Relaxed structures from a DFT study of the Zn vacancy at the threading screw (c-type) dislocation in ZnO (P63mc)

They can include metastable forms and reference structures, such as a clean host or a free molecule. Learned potentials proposed many of the starting structures, and made any amorphous part.

The defect in the dipole's cell (O336Zn335, charge +2), relaxed in r2SCAN:
671
Lattice="17.7143 -19.567 2.6031 20.9673 19.567 -2.603 0 0 10.4225" pbc="T T T"
O 27.647 12.112 -1.491
O 18.02 12.143 -1.389
O 16.403 14.973 -1.396
O 21.227 12.128 -1.263
O 24.445 12.118 -1.296
O 19.6 14.967 -1.16
O 22.828 14.951 -1.113
Zn 14.754 10.265 -1.042
Zn 27.702 10.238 -0.907
Zn 16.365 13.061 -0.861
O 21.182 17.773 -0.866
Zn 16.398 7.492 -0.843
Zn 17.999 10.264 -0.787
Zn 19.618 7.448 -0.655
Zn 26.115 7.415 -0.749
Zn 21.232 10.246 -0.669
Zn 24.476 10.238 -0.709
Zn 26.087 13.045 -0.711
Zn 18.005 4.657 -0.563
Zn 22.867 7.44 -0.617
Zn 22.847 13.045 -0.601
Zn 19.605 13.057 -0.647
Zn 24.523 4.637 -0.472
Zn 17.964 15.856 -0.547
Zn 21.254 4.655 -0.446
Zn 21.217 15.846 -0.423
Zn 19.654 1.88 -0.205
Zn 22.919 1.872 -0.163
Zn 26.26 1.861 -0.213
O 5.105 4.658 -0.125
O 32.033 1.876 -0.029
Zn 17.961 -0.89 0.119
Zn 21.231 -0.897 0.142
Zn 1.824 0.913 0.065
Zn 5.084 0.904 0.074
Zn 37.215 0.913 0.094
O 8.293 4.782 0.081
Zn 14.62 -0.885 0.189
Zn 24.506 -0.874 0.239
Zn 8.293 0.861 0.177
Zn 33.856 0.895 0.231
O 9.759 2.129 0.164
O 33.946 4.604 0.158
O 29.607 -1.704 0.369
Zn 27.814 -0.815 0.427
O 9.989 7.471 0.43
Zn 16.351 -3.664 0.523
Zn 6.713 3.674 0.488
O 11.646 4.652 0.606
O 11.595 10.28 0.602
Zn 26.072 -3.633 0.684
Zn 11.536 1.546 0.749
O 30.777 4.662 0.708
O 30.95 -4.598 0.788
O 13.214 7.474 0.8
Zn 13.136 -3.59 0.855
Zn 32.434 3.605 0.923
Zn 9.822 3.926 0.917
Zn 8.274 6.584 0.857
O 29.237 7.446 0.933
O 14.809 10.278 0.94
Zn 27.66 -6.454 1.004
O 8.272 -4.614 1.081
Zn 29.292 -3.574 1.107
O 13.45 1.995 1.085
O 14.842 4.699 1.147
O 16.433 7.471 1.138
O 27.63 10.24 1.072
O 16.427 13.067 1.119
Zn 11.562 -6.495 1.232
O 9.948 -1.708 1.187
Zn 11.536 6.527 1.225
O 26.046 7.419 1.23
O 18.031 10.264 1.193
O 32.456 -1.717 1.307
O 27.672 4.586 1.257
Zn 30.921 6.526 1.349
O 19.629 7.429 1.326
O 21.232 10.259 1.311
O 24.438 10.26 1.272
O 19.626 13.091 1.334
O 26.035 13.09 1.272
Zn 9.95 -9.323 1.377
Zn 30.852 -6.48 1.406
O 5.088 -4.616 1.393
O 18.011 4.609 1.418
O 22.847 7.427 1.365
Zn 13.136 9.338 1.406
O 22.83 13.084 1.379
O 18.017 15.916 1.437
Zn 9.968 -3.685 1.497
O 21.243 4.608 1.537
O 24.484 4.591 1.512
Zn 29.303 9.324 1.546
Zn 8.346 -6.508 1.607
O 6.693 -1.805 1.565
O 35.65 -1.768 1.637
O 29.394 1.754 1.569
Zn 14.748 12.132 1.567
O 21.223 15.9 1.557
Zn 32.449 -3.695 1.695
O 3.468 -1.802 1.719
O 16.371 1.772 1.675
Zn 13.149 3.828 1.656
Zn 29.366 3.791 1.744
Zn 27.702 6.515 1.747
Zn 14.755 6.587 1.665
Zn 16.371 9.345 1.719
Zn 27.663 12.087 1.747
Zn 30.798 -0.818 1.812
O 19.621 1.805 1.779
O 22.88 1.801 1.822
O 26.142 1.774 1.78
Zn 26.068 9.305 1.818
Zn 17.998 12.112 1.846
Zn 16.399 14.875 1.846
Zn 17.978 6.518 1.918
Zn 19.607 9.311 1.903
Zn 22.842 9.315 1.942
Zn 24.455 12.118 1.934
Zn 6.749 -3.735 1.99
O 1.819 0.991 2.049
Zn 16.342 3.725 2.005
Zn 21.224 6.519 2.035
Zn 24.467 6.512 1.994
Zn 21.222 12.115 1.968
O 17.944 -0.991 2.103
O 21.229 -0.977 2.125
O 5.102 0.994 2.064
O 37.193 1.002 2.078
Zn 19.606 14.914 2.068
Zn 22.836 14.91 2.117
Zn 3.497 -3.728 2.155
O 14.578 -1.046 2.227
O 24.516 -0.979 2.222
O 8.336 1.023 2.179
O 33.823 1.064 2.19
Zn 19.595 3.734 2.204
Zn 22.851 3.732 2.245
Zn 26.116 3.727 2.15
Zn 8.247 -0.916 2.261
Zn 34.042 -0.91 2.294
Zn 11.052 -0.64 2.253
Zn 14.642 0.961 2.288
O 19.55 -14.921 2.412
O 19.584 -3.753 2.39
O 22.845 -3.745 2.443
O 27.819 -1.076 2.432
Zn 5.103 -0.948 2.418
Zn 37.281 -0.94 2.449
Zn 21.217 17.698 2.367
O 16.266 -14.938 2.495
O 16.328 -3.756 2.503
Zn 1.856 -0.942 2.459
Zn 27.637 0.849 2.531
Zn 17.974 0.949 2.472
Zn 21.228 0.954 2.534
O 30.348 1.065 2.513
O 6.736 3.765 2.48
O 17.935 -12.146 2.609
O 21.192 -12.121 2.59
O 19.574 -9.332 2.635
O 17.959 -6.539 2.611
O 21.204 -6.526 2.578
Zn 24.476 0.962 2.576
O 24.419 -12.067 2.722
O 16.331 -9.361 2.741
O 22.814 -9.302 2.685
O 24.457 -6.52 2.706
O 26.091 -3.744 2.66
O 11.535 1.125 2.691
O 14.678 -12.153 2.789
O 14.723 -6.579 2.807
O 13.082 -3.799 2.843
Zn 19.577 -1.83 2.825
Zn 3.465 1.83 2.779
O 8.341 6.576 2.835
O 26.075 -9.307 2.887
Zn 16.303 -1.808 2.859
Zn 22.836 -1.826 2.881
Zn 6.696 1.832 2.896
Zn 35.579 1.815 2.866
O 32.351 3.687 2.917
O 9.944 3.86 2.87
Zn 17.939 -15.885 2.978
Zn 21.186 -15.883 2.969
O 13.098 -9.328 3.002
O 27.697 -6.514 2.981
Zn 14.689 -15.911 3.118
O 11.47 -12.123 3.118
Zn 17.972 -4.631 3.128
Zn 21.198 -4.625 3.096
O 29.328 -3.707 3.093
Zn 26.081 -1.827 3.067
Zn 32.193 1.746 3.127
Zn 5.081 4.633 3.095
Zn 19.58 -13.089 3.162
Zn 22.803 -13.078 3.219
Zn 19.589 -7.451 3.233
O 11.488 -6.51 3.213
Zn 24.419 -4.627 3.231
Zn 9.808 1.927 3.206
O 11.598 6.503 3.21
Zn 16.347 -13.1 3.256
Zn 17.981 -10.287 3.286
Zn 21.195 -10.265 3.263
Zn 16.385 -7.478 3.341
Zn 22.803 -7.43 3.284
Zn 14.777 -4.677 3.312
O 30.836 6.485 3.332
Zn 24.402 -10.223 3.395
O 9.88 -9.317 3.356
O 30.916 -6.471 3.389
Zn 13.198 -1.934 3.404
Zn 34.069 4.585 3.362
Zn 8.244 4.684 3.384
O 13.2 9.305 3.389
Zn 13.127 -13.114 3.513
Zn 14.755 -10.287 3.466
Zn 26.023 -7.437 3.481
Zn 27.633 -4.635 3.513
O 9.764 -3.833 3.467
O 29.244 9.298 3.528
Zn 13.164 -7.453 3.633
O 8.247 -6.548 3.588
O 13.144 3.592 3.627
O 14.79 6.466 3.642
Zn 9.918 7.445 3.647
O 14.809 12.125 3.553
Zn 27.637 -10.235 3.664
O 32.572 -3.73 3.666
Zn 29.232 -1.842 3.658
O 29.21 3.701 3.711
O 27.639 6.489 3.734
O 16.408 9.297 3.7
O 27.626 12.102 3.727
Zn 11.554 -10.258 3.784
Zn 29.239 -7.428 3.817
Zn 11.542 -4.619 3.806
O 30.995 -0.994 3.807
O 26.034 9.294 3.8
Zn 11.531 10.251 3.834
O 18.027 12.111 3.827
O 16.439 14.912 3.831
Zn 11.472 4.64 3.858
O 18.009 6.469 3.899
O 19.626 9.29 3.884
O 22.837 9.297 3.923
O 21.228 12.125 3.949
O 24.439 12.132 3.915
Zn 9.949 -7.451 4.003
Zn 30.841 -4.618 4.012
O 6.673 -3.643 3.981
O 11.348 -1.379 3.962
O 16.384 3.651 3.985
Zn 30.943 4.65 3.952
O 21.232 6.478 4.014
O 24.446 6.466 3.975
Zn 13.121 7.44 4.048
O 3.462 -3.667 4.136
O 26.073 3.64 4.139
O 19.614 14.955 4.05
O 22.834 14.955 4.1
O 8.176 -0.785 4.243
O 19.612 3.68 4.184
O 22.843 3.674 4.226
Zn 29.31 7.453 4.161
Zn 14.746 10.243 4.171
Zn 9.555 -2.134 4.339
O 34.18 -0.805 4.275
O 14.626 0.846 4.29
Zn 12.783 1.731 4.34
Zn 14.693 4.611 4.338
Zn 27.686 10.233 4.316
Zn 8.269 -4.755 4.359
Zn 32.594 -1.926 4.361
O 1.849 -0.875 4.439
O 5.051 -0.866 4.4
O 37.321 -0.869 4.428
Zn 16.352 7.434 4.365
Zn 17.986 10.229 4.429
Zn 16.373 13.007 4.368
O 21.201 17.767 4.351
O 27.598 0.784 4.506
O 17.957 0.896 4.451
O 21.218 0.902 4.516
Zn 27.67 4.725 4.523
Zn 26.07 7.459 4.473
Zn 21.221 10.244 4.545
Zn 24.457 10.256 4.507
Zn 26.08 13.059 4.505
Zn 5.1 -4.648 4.618
O 24.451 0.892 4.558
Zn 29.005 2.052 4.569
Zn 17.948 4.641 4.65
Zn 19.594 7.436 4.557
Zn 22.841 7.448 4.596
Zn 19.604 13.045 4.568
Zn 22.841 13.05 4.616
Zn 24.462 4.655 4.733
Zn 17.983 15.837 4.673
O 16.357 -1.874 4.85
O 19.601 -1.873 4.809
O 3.495 1.885 4.763
Zn 16.253 1.858 4.805
Zn 21.213 4.657 4.766
Zn 21.223 15.841 4.796
Zn 6.669 -1.861 4.883
O 22.849 -1.873 4.864
Zn 35.711 -1.879 4.895
O 6.8 1.875 4.883
O 35.609 1.886 4.85
O 17.921 -15.814 4.958
O 21.189 -15.812 4.951
Zn 3.467 -1.869 4.957
Zn 19.566 1.88 4.999
O 14.654 -15.822 5.097
O 19.575 -13.04 5.142
O 17.963 -4.656 5.11
O 21.216 -4.649 5.078
O 26.101 -1.867 5.053
O 10.13 1.9 5.138
Zn 22.817 1.888 5.065
Zn 26.034 1.897 5.067
O 5.14 4.657 5.081
O 16.317 -13.05 5.236
O 22.822 -13.025 5.202
O 21.206 -10.238 5.244
O 19.588 -7.448 5.214
O 24.466 -4.646 5.213
O 32.269 1.826 5.158
O 17.968 -10.268 5.266
O 16.368 -7.503 5.321
O 22.833 -7.432 5.265
O 14.786 -4.774 5.294
Zn 17.978 -0.885 5.326
Zn 1.862 0.918 5.276
Zn 5.132 0.907 5.292
Zn 34.029 0.862 5.335
Zn 37.282 0.908 5.295
Zn 17.906 -17.739 5.383
O 14.708 -10.271 5.449
O 24.442 -10.222 5.375
O 13.323 -2.118 5.383
Zn 21.206 -0.892 5.354
Zn 24.425 -0.886 5.446
Zn 14.781 -0.841 5.404
Zn 8.48 0.903 5.383
O 34.022 4.639 5.35
O 8.403 4.668 5.356
O 13.071 -13.078 5.495
O 26.065 -7.459 5.463
O 27.662 -4.705 5.5
Zn 19.565 -14.946 5.642
O 27.696 -10.239 5.646
O 13.092 -7.465 5.618
Zn 19.586 -3.679 5.624
O 29.17 -1.987 5.643
O 10.007 7.467 5.629
Zn 16.325 -14.956 5.722
Zn 16.36 -3.664 5.715
Zn 22.809 -3.68 5.681
Zn 27.582 -0.815 5.744
Zn 6.736 3.676 5.719
Zn 17.969 -12.148 5.841
Zn 21.186 -12.123 5.822
O 11.485 -10.271 5.765
O 29.313 -7.438 5.802
Zn 17.978 -6.491 5.838
Zn 21.193 -6.485 5.812
O 11.439 -4.643 5.805
O 11.639 4.654 5.833
O 11.599 10.286 5.814
Zn 19.583 -9.31 5.867
Zn 22.795 -9.293 5.923
Zn 24.416 -6.489 5.941
Zn 26.021 -3.674 5.888
O 30.811 4.632 5.93
Zn 14.745 -12.152 6.013
Zn 24.385 -12.1 5.97
Zn 16.378 -9.354 5.975
O 9.872 -7.465 5.988
O 30.924 -4.598 6.013
Zn 11.549 -1.532 5.96
O 13.206 7.464 6.026
Zn 26.019 -9.322 6.124
Zn 14.804 -6.579 6.058
Zn 13.259 -3.916 6.13
Zn 9.956 3.599 6.067
Zn 32.53 3.692 6.106
Zn 8.332 6.506 6.054
O 29.242 7.448 6.143
Zn 13.159 -9.329 6.234
Zn 27.609 -6.546 6.229
O 14.805 10.291 6.151
O 8.249 -4.689 6.337
O 9.641 -1.984 6.285
Zn 30.813 -1.538 6.329
O 14.819 4.622 6.312
O 16.415 7.456 6.343
O 27.646 10.275 6.295
O 16.398 13.116 6.345
Zn 11.56 -12.133 6.353
Zn 11.549 -6.519 6.418
Zn 29.134 -3.852 6.384
O 32.633 -1.876 6.393
Zn 31 1.218 6.365
O 13.141 1.718 6.416
O 18.016 10.279 6.407
O 29.236 1.862 6.493
O 27.678 4.626 6.498
Zn 11.526 6.504 6.464
O 19.625 7.442 6.538
O 26.054 7.44 6.454
O 21.228 10.27 6.525
O 24.441 10.272 6.487
O 19.611 13.107 6.547
O 26.046 13.106 6.485
Zn 9.952 -9.327 6.589
Zn 30.853 -6.514 6.601
O 5.087 -4.603 6.6
O 18.009 4.622 6.635
Zn 30.923 6.52 6.553
O 22.847 7.437 6.577
Zn 13.139 9.331 6.621
O 22.829 13.094 6.595
Zn 13.121 3.695 6.726
O 21.246 4.617 6.748
O 24.48 4.604 6.715
O 17.982 15.942 6.651
O 16.399 1.818 6.804
Zn 14.744 6.518 6.84
Zn 29.31 9.332 6.758
Zn 14.735 12.142 6.791
O 21.209 15.907 6.774
Zn 8.333 -6.576 6.856
Zn 9.937 -3.817 6.854
Zn 32.495 -3.803 6.935
O 3.48 -1.794 6.941
O 6.722 -1.759 6.859
O 35.671 -1.786 6.88
Zn 16.36 9.333 6.922
O 19.628 1.815 6.984
O 22.892 1.81 7.047
O 26.18 1.788 7.04
Zn 29.364 3.793 6.994
Zn 27.709 6.55 7.001
Zn 26.079 9.333 7.036
Zn 17.974 6.531 7.128
Zn 19.598 9.327 7.114
Zn 17.974 12.134 7.055
Zn 24.463 12.136 7.146
Zn 16.336 14.942 7.052
Zn 6.749 -3.711 7.192
Zn 16.341 3.749 7.228
Zn 21.222 6.529 7.246
Zn 24.468 6.525 7.207
Zn 22.842 9.328 7.154
Zn 21.213 12.13 7.179
O 17.969 -0.977 7.315
O 21.233 -0.968 7.339
O 1.853 0.994 7.263
O 5.142 1.009 7.279
O 33.967 1.011 7.338
O 37.254 0.993 7.284
Zn 19.577 14.935 7.281
Zn 22.835 14.926 7.328
O 17.926 -17.682 7.367
Zn 3.501 -3.721 7.376
O 14.739 -1.009 7.407
O 24.494 -0.96 7.43
O 8.515 1.064 7.421
Zn 19.599 3.743 7.411
Zn 26.111 3.75 7.368
Zn 34.029 -0.964 7.538
Zn 8.443 -0.942 7.48
Zn 12.041 0.642 7.478
Zn 14.842 0.929 7.493
Zn 22.854 3.743 7.467
O 19.576 -14.915 7.624
O 19.596 -3.747 7.606
Zn 5.116 -0.932 7.648
Zn 21.189 17.712 7.574
O 16.303 -14.921 7.706
O 16.342 -3.755 7.707
O 22.853 -3.735 7.663
Zn 1.868 -0.937 7.679
O 27.747 -0.887 7.724
Zn 37.301 -0.947 7.663
Zn 17.985 0.965 7.672
Zn 21.235 0.963 7.747
O 6.757 3.771 7.699
O 17.952 -12.139 7.822
O 21.214 -12.122 7.804
O 19.587 -9.333 7.848
O 17.967 -6.543 7.821
O 21.217 -6.528 7.793
Zn 24.512 0.979 7.797
Zn 27.856 1.086 7.835
O 24.464 -12.103 7.948
O 22.838 -9.311 7.903
O 24.472 -6.507 7.923
O 26.111 -3.697 7.874
O 11.543 -1.118 7.911
O 14.697 -12.136 7.996
O 16.341 -9.356 7.955
O 14.741 -6.572 8.036
Zn 19.593 -1.824 8.046
Zn 3.499 1.842 7.986
Zn 6.782 1.821 8.047
O 8.362 6.591 8.03
O 26.089 -9.299 8.105
O 13.138 -3.852 8.083
Zn 16.374 -1.823 8.132
Zn 22.835 -1.815 8.105
Zn 35.664 1.797 8.09
O 32.424 3.65 8.08
O 10.009 3.812 8.056
Zn 17.965 -15.879 8.19
Zn 21.211 -15.876 8.18
O 13.099 -9.325 8.213
O 27.706 -6.472 8.21
O 30.886 0.577 8.245
Zn 14.739 -15.902 8.339
O 11.476 -12.123 8.334
Zn 17.987 -4.637 8.33
Zn 21.209 -4.627 8.31
O 29.323 -3.628 8.344
Zn 26.061 -1.775 8.29
Zn 5.104 4.636 8.316
Zn 19.595 -13.083 8.375
Zn 22.822 -13.081 8.438
Zn 19.599 -7.451 8.445
O 11.486 -6.497 8.402
Zn 24.438 -4.61 8.438
Zn 13.271 -1.92 8.431
O 30.986 -0.911 8.365
O 11.599 6.522 8.446
Zn 16.362 -13.088 8.467
Zn 17.991 -10.283 8.502
Zn 21.209 -10.265 8.476
Zn 22.819 -7.433 8.496
Zn 32.648 1.776 8.545
Zn 8.309 4.685 8.522
O 30.856 6.448 8.534
Zn 24.426 -10.247 8.609
O 9.883 -9.299 8.57
Zn 16.401 -7.482 8.567
O 30.918 -6.445 8.582
Zn 14.834 -4.684 8.598
Zn 9.894 1.946 8.611
Zn 34.111 4.603 8.599
O 13.203 9.333 8.6
Zn 13.152 -13.085 8.725
Zn 14.761 -10.275 8.681
Zn 26.034 -7.43 8.704
O 13.332 3.845 8.697
O 29.253 9.274 8.738
Zn 13.162 -7.447 8.835
O 8.295 -6.459 8.832
Zn 27.619 -4.601 8.782
O 9.939 -3.585 8.826
Zn 29.176 -1.74 8.795
O 14.844 6.56 8.821
O 14.806 12.146 8.769
Zn 27.646 -10.247 8.879
O 32.494 -3.582 8.908
Zn 9.921 7.462 8.868
O 16.424 9.338 8.902
Zn 11.554 -10.253 8.998
Zn 29.247 -7.422 9.026
O 29.358 3.476 8.96
Zn 11.549 4.628 9.029
O 27.688 6.404 8.976
O 26.056 9.268 9.014
Zn 11.533 10.278 9.042
Zn 11.608 -4.636 9.059
Zn 30.982 4.607 9.143
O 18.03 6.484 9.111
O 19.631 9.302 9.094
O 22.846 9.292 9.134
Zn 9.964 -7.435 9.236
Zn 30.822 -4.611 9.239
O 6.702 -3.638 9.172
O 11.747 1.393 9.18
O 16.429 3.657 9.219
O 21.25 6.478 9.225
O 24.468 6.452 9.185
Zn 13.14 7.464 9.238
O 26.123 3.631 9.343
O 3.474 -3.665 9.355
O 19.654 3.678 9.392
O 22.887 3.671 9.445
Zn 29.333 7.426 9.378
Zn 8.388 -4.603 9.53
Zn 10.282 -1.72 9.536
O 8.45 -0.829 9.483
O 34.002 -0.782 9.528
O 14.931 0.8 9.475
Zn 6.733 -7.425 9.557
O 5.121 -0.879 9.626
O 37.27 -0.864 9.642
Zn 13.544 2.145 9.565
Zn 14.826 4.767 9.592
O 1.849 -0.884 9.658
O 18.065 0.885 9.653
O 21.298 0.898 9.728
Zn 27.818 4.568 9.692
Zn 5.134 -4.627 9.831
Zn 32.365 -1.829 9.762
O 24.591 0.904 9.777
O 28.022 0.95 9.821
O 19.607 -1.867 10.03
Zn 6.821 -1.843 9.99
Zn 29.902 1.773 9.951
O 3.453 1.88 9.969
O 6.716 1.887 10.037
O 16.3 -1.861 10.117
O 22.906 -1.852 10.089
Zn 35.622 -1.832 10.075
Zn 16.435 1.876 10.123
O 35.492 1.852 10.08
O 17.94 -15.811 10.172
O 21.207 -15.799 10.162
Zn 3.5 -1.859 10.158
O 14.678 -15.835 10.323
O 17.951 -4.646 10.315
O 21.231 -4.635 10.291
O 26.229 -1.811 10.276
O 16.322 -13.044 10.448
O 19.579 -13.028 10.355
O 22.832 -13.019 10.418
O 19.586 -7.436 10.426
O 24.516 -4.612 10.421
O 12.978 -1.887 10.361
O 17.959 -10.248 10.481
O 21.211 -10.226 10.456
O 16.336 -7.459 10.545
O 22.85 -7.413 10.475
Zn 17.946 -17.734 10.601
O 24.458 -10.201 10.585
O 14.69 -4.658 10.568
O 13.084 -13.077 10.707
O 14.707 -10.261 10.662
O 26.106 -7.407 10.682
O 13.08 -7.456 10.816
O 27.777 -4.576 10.751
Zn 19.587 -3.68 10.832
Zn 16.347 -14.948 10.935
Zn 19.582 -14.935 10.853
O 27.702 -10.224 10.859
Zn 22.836 -3.673 10.886
Zn 21.195 -12.115 11.032
O 11.485 -10.272 10.977
O 29.327 -7.415 11.004
Zn 21.2 -6.477 11.021
O 11.453 -4.643 11.033
Zn 17.971 -12.132 11.052
Zn 19.585 -9.3 11.078
Zn 22.804 -9.281 11.128
Zn 17.973 -6.482 11.054
Zn 24.435 -6.463 11.15
Zn 14.754 -12.139 11.231
Zn 24.407 -12.09 11.165
Zn 16.367 -9.32 11.186
O 9.883 -7.455 11.213
Zn 26.035 -9.283 11.328
Zn 14.755 -6.5 11.254
Zn 13.156 -9.314 11.444
Zn 11.562 -12.134 11.563
O 17.875 -17.694 12.585
